{"formula": "SnF4(001) surface", "case": "reaction Sn(NH2)3* + F* + NH3(g) → Sn(NH2)4* + HF(g) at a top Sn atom (originally bonded to 6 F), cell area 1.65 nm²", "xc": "r2SCAN+rVV10", "remark": "not checked against measurements; a state may be metastable", "reaction energy of the ligand's uptake [eV]": 0.12}
{"formula": "F interstitial in amorphous In-Ga-Zn-O (In:Ga:Zn = 1:4:1)", "case": "site where it relaxes to a fluoride ion in the -1 charge state, F coordinated to Ga (1.90 Å) and In (2.19 Å), Fermi level at the CBM, relative to ½F2", "xc": "HISS", "remark": "a learned potential made the glass; not checked against measurements; one site in one model; includes a lasting rearrangement of the glass", "formation energy (charge -1) [eV]": -4.43}
{"formula": "a-MgSiO3", "case": "reaction Mg-O + NH3 → Mg-NH2 + H-O of one molecule with one Mg-O bond, average of 3 typical bonds", "xc": "rev-vdW-DF2 on r2SCAN+rVV10 geometries", "remark": "barely checked against measurements; a learned potential made the glass; probably about 0.2 eV too low, to judge by coupled cluster on molecules; the search is unsure in glasses with a metal; at some sites the attacked bond doesn't fully break; at some sites a higher saddle may lie on the way", "transition-state energy (relative to the free gas and the empty glass) [eV]": 2.25}
{"formula": "W occupying Ru sites at the coincidence-lattice interface of RuAl(110) against Si-terminated SiC(111) of the 3C polytype", "case": "A = 1.64 nm² per solute, coincidence lattice of 13:20 surface meshes, azimuthal rotation 16.1°, SiC strained by 0.8% and -1.3%", "xc": "PBEsol", "remark": "the same calculation in r2SCAN missed its lab check; an idealized interface, with no sites tried inside the SiC; includes a transfer of charge that parted faces wouldn't have", "Rice-Wang change in the work of separation per solute atom (negative if embrittling) (solute on the SiC fracture surface) [eV]": 1.89}
{"formula": "hydroxylated wurtzite ZnO(10-10) with 3.0 on-top OH, 3.0 μ-OH and 3.0 H2O per square nanometre", "case": "surface O atom (bonded to Zn, and to Ti of the adsorbate; accepting an H bond from O; 0.1 Å below the adsorbate-free surface's top heavy atom) beside the adsorbed product of the step O-H* + TiCl4 → O-TiCl3* + HCl, adsorption density 0.75 nm⁻²", "xc": "PBEsol ΔSCF on r2SCAN+rVV10 geometries", "remark": "its lab check passed, but had no case like this; the product may have lower forms", "core-level O 1s binding energy (from the vacuum level of the adsorbate-free surface, calibrated to one measured line) [eV]": 535.01, "core-level O 1s binding-energy shift (relative to the substrate's own line) [eV]": -0.04}
{"formula": "the reaction Pt(CH2CHCH2)2* → Pt(CH2CHCH2)(CH2CHCH)* + H* on Si-terminated PtSi(011) (axes b < a < c) precovered with 17.7 Pt per nm²", "case": "1.58 nm² cell", "xc": "harmonic transition-state theory on optB88-vdW//rev-vdW-DF2", "remark": "the same calculation in rev-vdW-DF2 missed its lab check on clean surfaces' barriers; the surface itself rearranges; DFT didn't follow the whole path; may be too fast, as any rise to the separated fragments isn't counted", "log10 of the forward rate constant in s⁻¹ (200 °C)": -0.9, "log10 of the forward rate constant in s⁻¹ (300 °C)": 1.5, "log10 of the forward rate constant in s⁻¹ (400 °C)": 3.1}
{"formula": "NiAl", "sg": "No. 221", "case": "Ir_Ni", "xc": "PBEsol on r2SCAN geometries", "remark": "not checked against measurements", "solution energy (against bulk Ir and bulk Ni) [eV]": -0.31}
{"formula": "Ti2AlN", "sg": "No. 194", "case": "vacancy-assisted vanadium migration, substitutional on the Al site, paired with V_Al", "xc": "r2SCAN", "remark": "this method missed its lab check; an upper bound; diffusion in real samples may be far faster", "activation energy of diffusion with equilibrium vacancies (against bulk Al) [eV]": 4.18}
{"formula": "OH-terminated amorphous Ta2O5 (4.7 OH nm⁻²)", "case": "Ti atom (in Cl3Ti; bonded to 3 Cl, and to 3 O of the surface) of the adsorbed product of the step O-H* + TiCl4 → O-TiCl3* + HCl, adsorption density 0.79 nm⁻²", "xc": "r2SCAN ΔSCF on r2SCAN+rVV10 geometries", "remark": "not checked against measurements; one small patch, and a learned potential made the glass; the surface is metastable, as it has a lower form; the product may have lower forms; less sure, as electrons probably drifted into a level that the hole pulls down; less sure for a transition metal in a compound", "core-level Ti 2p3/2 binding-energy shift (relative to Ti bonded to 4 Cl in gaseous TiCl4) [eV]": -2.10, "final-state (screening) part of the Ti 2p3/2 shift (relative to Ti bonded to 4 Cl in gaseous TiCl4) [eV]": -1.46}
{"formula": "polar o-HfO2 with 6.25% of the cations replaced by In and 1.56% of the O sites left vacant as compensation", "case": "film constrained in plane to the (111) net of the polar phase, biaxially strained by +2%, own lowest-energy orientation, alloy modeled by one Hf30In2O63 SQS", "xc": "PBEsol", "remark": "not checked against measurements", "shortest edge of the pseudocubic cell [Å]": 5.069, "middle edge of the pseudocubic cell [Å]": 5.086, "longest edge of the pseudocubic cell [Å]": 5.284}
{"formula": "Ag", "sg": "Fm-3m", "case": "Cl trapped at a vacancy, vacancies in equilibrium, under 1 bar of Cl2, if no compound forms", "xc": "r2SCAN", "remark": "not checked against measurements", "log10 of the solubility in Cl atoms per host atom (100 °C)": -3.5, "log10 of the solubility in Cl atoms per host atom (400 °C)": -3.5, "log10 of the solubility in Cl atoms per host atom (800 °C)": -3.4}
{"formula": "hydrogenated amorphous silicon carbide (a-SiC:H, 42 at.% H, Si40C44H60 cell)", "case": "reaction Si-CH3 + H2S → Si-SH + CH4 of one molecule with one Si-CH3 bond, single typical site, bond length 1.88 Å, first shell of target Si: 4 C, of leaving C: 3 H and 1 Si, angles to the bond at C: 106°, 108°, 120°", "xc": "rev-vdW-DF2 on r2SCAN+rVV10 geometries", "remark": "the same calculation in r2SCAN+rVV10 missed its lab check on reaction energies; the glass is a bond-switching model", "reaction energy (from the free gas and the empty glass, with the by-product removed to the gas, negative if favourable) [eV]": -0.86}